Simulation summary

[harmonic transition-state theory on optB88-vdW//rev-vdW-DF2] the reaction CH3CH2I* → C2H5* + I* on Ru(0001) precovered with 2.0 CH2CHCHCH2 per nm², 1.02 nm² cell (remark: the same calculation in rev-vdW-DF2 missed its lab check on clean surfaces' barriers; the barrier may be too low, as DFT didn't follow the whole path; any barrier to entering the layer is left out): log10(reaction probability per collision from the gas) at 300 °C, site blocking by the layer ignored = 0.0
[harmonic transition-state theory on rev-vdW-DF2] bond-breaking step MoOCl₄* → MoCl₄* + oxygen adatom on molybdenum (321) with a preadsorbed CO density of 7.2 nm⁻², supercell area of 1.11 nm² (remark: this method missed its lab check on clean surfaces' barriers; the saddle has no imaginary mode on a rigid slab; the layer rearranges into a higher form than its reference, and a lower one may exist; any barrier to entering the layer is left out; may be too fast, as any rise to the separated fragments isn't counted; further bonds break past the saddle): log10(reaction probability per collision from the gas) at 300 °C, site blocking by the layer ignored = 0.0